{"compound": "the reactant complex of the gas-phase abstraction CuCl + CH3 → Cu + CH3Cl", "system": "doublet", "method": "r2SCAN-D4//ωB97X-D3(BJ)", "remark": "not checked against measurements", "relative enthalpy at 298 K (vs. separated reactants) [kJ/mol]": -147.9}
{"compound": "product complex of the gas-phase protolysis Al(CH3CH(CH3)O)(CH3)2 + HCOOH → Al(HCOO)(CH3)2 + CH3CH(CH3)OH", "system": "singlet spin state", "method": "PBE0-D3(BJ)//ωB97X-D3(BJ)", "remark": "not checked against measurements", "relative enthalpy at 298 K (vs. separated reactants) [kJ/mol]": -157.2}
{"compound": "product adduct in the gas-phase ligand-exchange reaction of TaCl₅ with Al(CH₃)₃ to give Ta(CH₃)Cl₄ and Al(CH₃)₂Cl", "system": "singlet spin state", "method": "PW6B95-D3(BJ)//ωB97X-D3(BJ)", "remark": "not checked against measurements", "relative enthalpy at 298 K (vs. separated reactants) [kJ/mol]": -121.2}
{"compound": "reactant complex of the gas-phase ligand exchange RhCl(CO)2 + Al(N(CH3)2)3 → Rh(N(CH3)2)(CO)2 + Al(N(CH3)2)2Cl", "system": "singlet spin state", "method": "r2SCAN-D4//ωB97X-D3(BJ)", "remark": "not checked against measurements", "relative enthalpy at 298 K (vs. separated reactants) [kJ/mol]": -168.0}
{"compound": "product adduct in the gas-phase ligand-exchange reaction of PtCl₂(CO)₂ with BH₃ to give PtHCl(CO)₂ and BH₂Cl", "system": "singlet spin state", "method": "ωB97M-V//ωB97X-D3(BJ)", "remark": "not checked against measurements", "relative enthalpy at 298 K (vs. separated reactants) [kJ/mol]": -113.6}
{"compound": "product adduct in the gas-phase ligand-exchange reaction of SnCl₂ with Si₂H₆ to give SnHCl and SiH₃SiH₂Cl", "system": "singlet spin state", "method": "ωB97M-V//ωB97X-D3(BJ)", "remark": "not checked against measurements", "relative enthalpy at 298 K (vs. separated reactants) [kJ/mol]": 22.6}
{"compound": "intermediate of the gas-phase abstraction MoO2I2 + SiCl3 → MoO2I + SiCl3I", "system": "doublet, with both the old and the new bonds", "method": "PW6B95-D3(BJ)//ωB97X-D3(BJ)", "remark": "not checked against measurements", "relative enthalpy at 298 K (vs. separated reactants) [kJ/mol]": -76.7}
{"compound": "pre-reactive complex for gas-phase ligand exchange between TaCl₅ and AlH(CH₃)₂ to form TaHCl₄ and Al(CH₃)₂Cl", "system": "singlet spin state", "method": "PW6B95-D3(BJ)//ωB97X-D3(BJ)", "remark": "not checked against measurements", "relative enthalpy at 298 K (vs. separated reactants) [kJ/mol]": -81.3}
{"compound": "the reactant complex of the gas-phase oxidative addition Mo(CO)5 + SiH2Cl2 → MoH(SiHCl2)(CO)5", "system": "singlet", "method": "r2SCAN-D4//ωB97X-D3(BJ)", "remark": "not checked against measurements", "relative enthalpy at 298 K (vs. separated reactants) [kJ/mol]": -58.2}
{"compound": "product adduct in the gas-phase ligand-exchange reaction of NbF₅ with AlI₃ to give NbF₄I and AlFI₂", "system": "singlet spin state", "method": "PBE0-D3(BJ)//ωB97X-D3(BJ)", "remark": "not checked against measurements", "relative enthalpy at 298 K (vs. separated reactants) [kJ/mol]": -110.2}
{"compound": "reactant complex of the gas-phase abstraction Ru(cymene)(tmm) + H → Ru(cyclo[C(C(CH3)2)CHCHC(CH3)CHCH])(tmm) + H2", "system": "doublet; cymene: p-cymene, tmm: trimethylenemethane", "method": "PBE0-D3(BJ)//ωB97X-D3(BJ)", "remark": "not checked against measurements", "relative enthalpy at 298 K (vs. separated reactants) [kJ/mol]": 0.4}
{"compound": "reactant complex of the gas-phase ligand exchange Ti(N(CH3)2)4 + AlH3 → TiH(N(CH3)2)3 + AlH2(N(CH3)2)", "system": "singlet spin state", "method": "r2SCAN-D4//ωB97X-D3(BJ)", "remark": "not checked against measurements", "relative enthalpy at 298 K (vs. separated reactants) [kJ/mol]": -134.4}